DFT results

DFT-r2SCAN predicts that Zn substituting for Mo (6-fold site) in Mo3B2 (space group P4/mbm) (1 in 18) has a density of electronic states g(E) within roughly 0.4 eV on either side of the Fermi level of 0.458 states/eV per atom.